ZrVS3Se in Pm by DFT (LDA) -> DOS near E_F (about ±0.2 eV) 0.608 states/eV per atom, spin polarisation near the Fermi level 78.81 %, largest local magnetic moment (spin contribution) 0.935 Bohr magnetons
FePd2Ni in P4/mmm, No. 123, +2% equibiaxial strain in (001) by HSE03 -> DOS near E_F (about ±0.2 eV) 0.526 states/eV per atom, spin polarisation near the Fermi level -60.58 %, largest local magnetic moment (spin contribution) 3.692 Bohr magnetons
TiFe2Al in P4/mmm by vdW-DF2 -> DOS near E_F (about ±0.2 eV) 1.272 states/eV per atom, average v_F 1.855 10⁵ m/s, spin polarisation near the Fermi level -28.02 %, largest local magnetic moment (spin contribution) 0.191 Bohr magnetons
Hf4GaGeB2 in P-6m2, on the lattice of Hf4GaGeC2 by rSCAN -> DOS near E_F (about ±0.2 eV) 0.441 states/eV per atom